First-principles data

[BEEF-vdW] MgHg3Se2Te2 in Pmm2, Ga substituting for Hg (next to 2 Se and 2 Te), 1 in 12 (remark: doubtful: it includes the strain energy of another functional's geometry): substitutional energy = -0.58 eV
[DFT-r2SCAN] ordered In₀.₂Ga₀.₈As₀.₂Sb₀.₈ (112̄0) in #160, d_slab = 8.6 Å: IP = 4.86 eV